First-principles data

According to scalar-relativistic r2SCAN, an isolated B⁰–Cs⁰ atom pair (stationary Cs atom bombarded by B at the stated lab energy, classical treatment, repulsive wall only, lowest state found) (remark: not checked against measurements) has a nuclear stopping cross section at 108 eV of 46.7 eV Å² and a nuclear stopping cross section at 324 eV of 74.4 eV Å².
According to r2SCAN+rVV10, a polar o-phase (Pca21) HfO$_{2}$ (110) film with 3 layers of metal ions and vacuum on both sides (polar along c, both faces bare) (remark: not checked against measurements; it may have no barrier to the lower form; only metastable; the k-mesh can miss a band edge) has an E$_{vac}$ − E$_{CBM}$(bulk) averaged over both faces of 0.94 eV.
At the r2SCAN+rVV10 level, the reaction Mo(C6H6)2 → C12H11Mo* + H* (by C-H scission) on bare Co(0001) slab (0.84 nm² surface unit cell) (remark: crowded by its periodic images) shows a d$_{TS}$(C–H) of the bond cleaved in the reaction of 1.56 Å, a minimum possible magnitude of the transition state's imaginary frequency of 870 cm-1 and a ZPE contribution to the energy of the transition state measured from the separated reactants of -0.30 eV.
At the GGA-PBEsol level, Mg and Hf co-doped wurtzite AlN (8.33% and 8.33% of cation sites, respectively) ((0001) film, 0% biaxial strain, one Al$_{40}$Mg$_{4}$Hf$_{4}$N$_{48}$ SQS) (remark: not checked against measurements) shows a piezoelectrically stiffened longitudinal sound velocity along the c axis of 8.85 km/s.
At the r2SCAN + transition-state theory with r2SCAN vibrations level, the iridium adatom on a (010)-oriented, Ir/Si-terminated surface of MnP-structure IrSi (non-reconstructed surface) (remark: this method missed its lab check on pure metals' adatoms; the perfect crystal would probably distort at 0 K; a lower path may exist; may include the magnetism of the slab's underside; uses lower magnetic states in which it wasn't relaxed; this ideal face wouldn't be stable in equilibrium; the crystal distorts easily, so it may depend on the cell) shows a log10 D$_{defect}$ (cm²/s) at 300 °C, ⊥ [100] of -22.4.
At the B2GP-PLYP-D3(BJ)//ωB97X-D3(BJ) level, the gas-phase dissociative ionization e⁻ + SnCl2(NEt2) → SnCl2⁺ + NEt2 + 2 e⁻ (remark: not checked against measurements) shows a thermodynamic threshold (T = 0 K) of 11.05 eV.
According to r²SCAN, the polar o-phase of Hf$_{0.5}$Zr$_{0.5}$O$_{2}$ (space group Pca2_1) doped with W at 6.25% of cation sites and charge-balanced by vacancies on 3.12% of cation sites (zero external stress, single Zr$_{15}$Hf$_{14}$W$_{2}$O$_{64}$ SQS cell, concerted ferroelectric switching via tetragonal geometry) (remark: the same calculation in r2SCAN+rVV10 missed its lab check; the tetragonal structure is distorted; real films switch at far lower fields) has an intrinsic E$_{c}$ from the steepest slope of the path (forward) of 9.3 MV/cm and an E$_{c}$,int from the path's maximum slope, backward direction of 10.1 MV/cm.
At the rev-vdW-DF2//r2SCAN+rVV10 level, the removal of one surface atom as ZnF2(g) on initially bare (10$\bar{1}$0) surface of wurtzite ZnO, with 1.5 nm⁻² O each replaced by 2 F (surface unit cell of 1.34 nm²) (remark: not checked against measurements; an upper bound) shows an E$_{rem}$, lowest value among the sites found, any ligands sourced from the surface of 2.99 eV.
At the PBE0-D3(BJ)//ωB97X-D3(BJ) level, the gas-phase dissociative ionization e⁻ + Hdmap → (CH3)2NCH2C(CH3)OH + H⁺ + 2 e⁻ (parent molecule: 1-dimethylamino-2-propanol) shows a thermodynamic threshold (T = 0 K) of 17.31 eV.
According to PBE0-D3(BJ) on r2SCAN+rVV10 geometries, the reaction Ga-O + H2 → Ga-H + H-O of one molecule with one Ga-O bond in InGaZnO$_{4}$ glass (at one 1.86 Å bond picked as typical, with the attacked Ga bonded to 4 O, and the leaving O to 2 Ga, 1 Zn and 1 In at angles of 83°, 98° and 116° to the bond) (remark: not checked against measurements; a learned potential made the glass; the search is unsure in glasses with a metal) has an E(pre-reaction complex) − E(empty glass) − E(free molecule) of 0.87 eV.
At the B2GP-PLYP-D3(BJ)//ωB97X-D3(BJ) level, gaseous Ga(CH2Ph)Cl2 (name: (benzyl)dichlorogallium) (remark: not checked against measurements) shows an adiabatic IE of 8.48 eV, an adiabatic electron affinity EA_ad of 1.36 eV and a vertical detachment energy (VDE) of the anion of 2.52 eV.
At the ωB97X-D3(BJ) level, the gas-phase addition MoO2Br2 + H2O → MoO(OH)2Br2 shows a Δ$_{r}$S(298 K, 1 bar) of -149.1 J/(mol K) and a zero-point vibrational energy contribution to the heat of reaction of 8.2 kJ/mol.
At the LAK level, Sc2Pt (Pnma) (r2SCAN structure, axes b < a < c) shows a ballistic conductance per unit area across the (111) plane of 0.347 ×10¹⁵ S/m².
According to ωB97M-V/C-PCM//B3LYP-D4, the aqueous cleavage of the Zn-O bond of Zn(OH)(H2O)2-OGa(OH)2(H2O) (a cluster model of an oxide of In, Ga, Zn or Sn, such as IGZO or ITO) by H2O2 (keeping its O-O bond) (alternative path (not the lowest found) with the incoming ligand adding to the metal first, 3 extra explicit waters, 1 M etchant) (remark: this method missed its lab check; the metal has fewer neighbors than in many solids, so may react far more easily than its film; the metal may hold too few waters; ωB97M-V's barriers on metals are below measured ones; forms with a further bridge, which can be much lower, were left out) has a Gibbs energy of activation at 25 °C taken as the largest increase from the reactants or any preceding minimum of 25.4 kJ/mol.
At the harmonic transition-state theory on r2SCAN+rVV10//rev-vdW-DF2 level, NH$_{3}$* dissociation to NH$_{2}$* + H* on NH/Ru(0001) with 9.8 NH species/nm² (1.02 nm² surface supercell) (remark: the same calculation in rev-vdW-DF2 missed its lab check on clean surfaces' barriers; the layer rearranges into a higher form than its reference, and a lower one may exist) shows a log10 k$_{fwd}$ (s⁻¹) at 200 °C of 1.4, a log10 k$_{fwd}$ (s⁻¹) at 300 °C of 3.5, a log10 k$_{fwd}$ (s⁻¹) at 400 °C of 5.0, a log10 of the reverse rate constant in s⁻¹ at 300 °C, per site at unit coverages of 6.2 and a base-10 logarithm of the reaction probability per incident gas molecule at 300 °C, if not blocked by the layer of -6.8.
According to r2SCAN-D4//ωB97X-D3(BJ), gaseous IrI(CO)⁺ (doublet, cation of: carbonyliodoiridium) has an electronic energy difference E(quartet) − E(doublet) of 0.73 eV.